Calculated properties

CoNi2Al3 in P21/m, (010) surface, 6.0 Å film by DFT-LDA (remark: doubtful: it includes the strain energy of another functional's geometry) => E_surf 2.1 J/m^2
trigonal CoPd in P-3m1, no. 164, (10-10) facet, 9.1 Å thick film by DFT-LDA => E_surf 2.1 J/m^2
CsCl-type MnV, (110) facet, 12.1 Å thick film by DFT (PBEsol) (remark: doubtful) => E_surf 3.4 J/m^2
rhombohedral HgZnS2 in R3m, no. 160, (11-20) facet, 4.0 Å thick film by PBE+U (remark: doubtful: it includes the strain energy of another functional's geometry) => E_surf 0.2 J/m^2
tetragonal vanadium disulfide in P42/mnm, no. 136, (100) facet, 17.0 Å thick film by DFT (PBEsol) => E_surf 0.5 J/m^2
gray antimony (Sb), (0001) facet, 18.4 Å thick film by DFT (PBEsol) => E_surf 0.3 J/m^2
rhombohedral Cd2Zn3S3Te2 in R3m, no. 160, (11-20) facet, 8.4 Å thick film by DFT (PBE) => E_surf 0.1 J/m^2
magnesium oxide, (110) facet, 6.0 Å thick film by DFT (r2SCAN) (remark: doubtful: it includes the strain energy of another functional's geometry) => E_surf 2.4 J/m^2; vs measured: MgO (Fm-3m): mean surface energy 1 J/m² (298 K, in vacuum or inert gas)
tetragonal Co3Cu in I4/mmm, no. 139, (100) facet, 7.0 Å thick film by DFT (PBE) (remark: doubtful: it includes the strain energy of another functional's geometry) => E_surf 2.2 J/m^2
rhombohedral GaAlNP in R3m, no. 160, (11-20) facet, 7.1 Å thick film by MACE-MPA-0 (machine-learned potential) => E_surf 0.6 J/m^2
rhombohedral Pb2CGe in R3m, no. 160, (11-20) facet, 8.2 Å thick film by r²SCAN+SOC (remark: doubtful: it includes the strain energy of another functional's geometry) => E_surf 0.9 J/m^2
dhcp copper, (10-10) facet, 4.5 Å thick film by DFT-LDA (remark: doubtful: it includes the strain energy of another functional's geometry) => E_surf 1.8 J/m^2; vs measured: Cu (Fm-3m): mean surface energy 1.725 J/m² (crystal-vapor)
orthorhombic HfSn3O8 in Cmmm, no. 65, (010) facet, 10.3 Å thick film by DFT (PBE) => E_surf 1.1 J/m^2
monoclinic calcium bromide chloride in P2/m, no. 10, (110) facet, 14.2 Å thick film by DFT (PBEsol) => E_surf 0.3 J/m^2
ZrN in P63/mmc, (10-10) surface, 11.0 Å film by MACE-MPA-0 (machine-learned potential) => E_surf 2.1 J/m^2
orthorhombic AuIn4 in Ccce, no. 68, (110) facet, 8.3 Å thick film by DFT (PBEsol) => E_surf 0.6 J/m^2
pyrite-type PtSb2 in Pa-3, (111) surface, 7.5 Å film by DFT (PBE) (remark: doubtful: it includes the strain energy of another functional's geometry) => E_surf 1.1 J/m^2
CdZnS2 in P3m1, (11-20) surface, 5.9 Å film by DFT (PBEsol) => E_surf 0.4 J/m^2
wurtzite AlN in P63mc, (10-10) surface, 8.1 Å film by MACE-MPA-0 (machine-learned potential) => E_surf 2.0 J/m^2
tetragonal Sr2ZrTiO6 in I4/m, no. 87, (100) facet, 8.3 Å thick film by DFT-LDA => E_surf 1.3 J/m^2
orthorhombic ZrPtGe2 in Pmn21, no. 31, (100) facet, 6.2 Å thick film by MS2 (remark: doubtful: it includes the strain energy of another functional's geometry) => E_surf 1.4 J/m^2
cubic tin diselenide in Fd-3m, no. 227, (001) facet, 5.5 Å thick film by DFT (PBE) => E_surf 0.2 J/m^2
rhombohedral VSiC2 in R3m, no. 160, (11-20) facet, 7.7 Å thick film by DFT (PBEsol) => E_surf 2.3 J/m^2
monoclinic hafnium titanate in P21/c, no. 14, (001) facet, 7.8 Å thick film by MACE-MPA-0+D3(BJ) (machine-learned potential) => E_surf 1.5 J/m^2
hexagonal Ti2NCl in P-6m2, no. 187, (11-20) facet, 6.0 Å thick film by DFT (PBE) => E_surf 0.9 J/m^2
chalcopyrite silver thiogallate, (110) facet, 6.1 Å thick film by DFT (PBEsol) (remark: doubtful: it includes the strain energy of another functional's geometry) => E_surf 0.4 J/m^2
monoclinic PtPdGeSi in P21/m, no. 11, (001) facet, 6.1 Å thick film by DFT (PBEsol) => E_surf 1.2 J/m^2
InBiGaAlSb4 in I-4, (100) surface, 12.8 Å film by DFT (PBEsol) => E_surf 0.3 J/m^2
Pd6Ge2Si in P-62m, (10-10) surface, 17.4 Å film by DFT-LDA (remark: doubtful: it includes the strain energy of another functional's geometry) => E_surf 1.6 J/m^2
monoclinic PbZnO2 in P21/m, no. 11, (010) facet, 12.9 Å thick film by DFT (PBEsol) (remark: doubtful: the cells may differ in a second way, such as a distortion that only some of them made, so their differences needn't come from the stated change) => E_surf 0.3 J/m^2
trigonal Nb2Mn in P-3m1, no. 164, (0001) facet, 5.7 Å thick film by DFT (PBE) (remark: doubtful) => E_surf 2.1 J/m^2
monoclinic Ti5MoN6 in C2/m, no. 12, (100) facet, 8.9 Å thick film by DFT (PBEsol) => E_surf 2.8 J/m^2